DFT results

* monoclinic HfO₂, substitutional molybdenum on the hafnium site, charge -1, spin 3/2, about C1 symmetry, nucleus: Hf with 7 O at 2.05 to 2.26 Å, 3.38 Å from the atom with the most spin: PBEsol on HSE06 geometries atomic spin population (Voronoi partitioning) 0.006 electrons
* low quartz (O₂Si), defect pair of substitutional carbon on the oxygen site and substitutional magnesium on the silicon site, charge 0, spin 1, about C1 symmetry, nucleus: Si with 3 O at 1.62 Å and 1 C at 1.84 Å, 1.84 Å from the atom with the most spin: HSE06 hybrid DFT (remark: the ground state is unsure) atomic spin population (Voronoi partitioning) 0.089 electrons, s contribution to the site's PAW-sphere spin magnetisation 0.004 electrons, p-projected spin magnetization within the atom's PAW sphere 0.014 electrons, integrated d spin density inside the atomic PAW sphere 0.022 electrons
* monoclinic O₂Zr, substitutional iron on the zirconium site, charge +2, spin 3, about C1 symmetry, nucleus: Fe with 6 O at 1.80 to 2.21 Å, part of the defect and with the most spin: HSE06 hybrid DFT atomic spin population (Voronoi partitioning) 3.615 electrons, s contribution to the site's PAW-sphere spin magnetisation 0.023 electrons, p-projected spin magnetization within the atom's PAW sphere 0.023 electrons, integrated d spin density inside the atomic PAW sphere 3.538 electrons
* sinoite (N₂OSi₂), substitutional phosphorus on the silicon site, charge -2, spin 1/2, about C1 symmetry, nucleus: Si with 1 O at 1.62 Å and 3 N at 1.72 to 1.74 Å, 2.74 Å from the atom with the most spin: r2SCAN on HSE06 geometries (remark: this charge is never the stable one) atomic spin population (Voronoi partitioning) 0.006 electrons